| crystal | case | method | remark | result |
|---|---|---|---|---|
| Cu2O(100) with 5.6 bridging OH per 100 Å² (model for the native oxide on copper) | reaction O-H* + Hf(MeCp)2Me(OMe) → O-Hf(MeCp)2Me* + MeOH (Hf(MeCp)2Me(OMe) = methoxo(methyl)bis(methylcyclopentadienyl)hafnium), supercell area of 1.43 nm² | r²SCAN+rVV10 | - | H–O separation at the saddle point for the bond that forms 1.17 angstrom; Hf–O separation at the saddle point for the bond that forms 2.28 angstrom; O–H separation at the saddle point for the bond that breaks 1.24 angstrom; Hf–O separation at the saddle point for the bond that breaks 2.20 angstrom; lower limit of the transition-state imaginary frequency 724 cm⁻¹; ΔE_ZPE of the transition state with respect to the isolated reactants -0.03 eV |
| near-interfacial (V_O + 2 H) defect in the a-Al2O3/bixbyite In2O3(001) heterostructure | at a depth of 0.1 Å in amorphous Al2O3 from interface 1 | HISS | one site in one model; a nearby site is lower; a lower state of another sort isn't counted; a lower structure may be missing; the passivant doesn't stay bonded at the defect; its depth differs with its charge; not checked against measurements | −ΔE for the capture of 2 free H atoms, with q = +2 before and after capture 5.46 eV |
| anatase TiO2 co-doped with 1 In substituting for Ti and 1 interstitial Li per 8 formula units | minimum-energy configuration among those tried, stress σ = 0, SG Cm, ideal anatase axes a ≤ b | DFT-LDA | not checked against measurements; includes local shifts around the defects | site-averaged Ti polar displacement δa 0.011 angstrom; avg. Ti polar shift ∥ b 0.000 angstrom; average c-axis polar displacement of titanium atoms 0.009 angstrom; ionic contribution to the polarization based on formal charges 4.5 μC/cm2 |
| Si2Cl6 adsorbed on Ni/Si-terminated NiSi(010) (axes b < a < c) | - | rev-vdW-DF2 | - | maximum Cl-Si bond length within the adsorbate 2.06 angstrom; r(Si–Si) within the adsorbate 2.37 angstrom |